DFT results

Calculations on a (11-20)-oriented surface of ordered Hf0.5Zr0.5C (P-6m2) (slab thickness = 6.7 Å) with r2SCAN meta-GGA yield a workfunction of 3.60 eV.